formula & case & theory & remark & shortest bond from adsorbate Co to surface Si [Å] & shortest bond from adsorbate Co to surface Co [Å] & shortest bond from adsorbate C to surface Si [Å] & shortest bond from adsorbate N to surface Co [Å] & longest C-N bond length within the adsorbate [Å] & C-C bond length within the adsorbate [Å] \\
\hline
Co(CH3NC(CH3)NCH2) adsorbed on Co/Si-terminated CoSi(100) precovered with 6.8 SiCl per nm² & 1.17 nm² of surface per periodic cell & rev-vdW-DF2 & the layer has a lower arrangement that the search missed & 2.23 & 2.60 & 1.95 & 1.89 & 1.46 & 1.50 \\